## NaAgF4 (Fmmm, No. 69), Mg on the Na site, 1 of 4 replaced
DFT (LDA) results
remark: doubtful: the moment doesn't fit the electron count, so bands are partly filled on this k-mesh
calculated largest spacing between adjacent energy levels near the Fermi level: 3.353 eV
calculated electronic gap between occupied and empty levels: 0.000 eV

## Pt3Pd2 (I4/mmm, No. 139)
rev-vdW-DF2 results
near-Fermi-level density of states (DOS, window half-width ≈ 0.2 eV): 1.897 states/eV per atom

## Li4Pb2SnGeS4Se4 (P2)
DFT-PBEsol results
remark: doubtful: the cell and its end members may not have kept one structure
mixing energy relative to Li2PbSnS2Se2 and Li2PbGeS2Se2 in the P2 structure: 3.419 meV per atom

## ordered Cu2SiSe2.5S0.5 (Cm, No. 8)
DFT (LDA) results
remark: doubtful: it includes the strain energy of another functional's geometry
enthalpy of formation: -0.2 eV/atom